crystal & space group & theory & remark & result \\
\hline
tetragonal Hf$_2$PdSb$_3$ & #115 & Ziman's formula (on r2SCAN's electron-phonon coupling, with PBEsol's spin-orbit correction) & - & rise of the phonon-limited resistivity with temperature at 300 K in r2SCAN, with any correction for spin-orbit coupling 0.346 % per K \\
rhombohedral Sr$_5$Cr$_5$O$_{14}$ & #166 & r2SCAN+U & the crystal is unstable & energy given off in reacting with ice 2.64 eV per molecule \\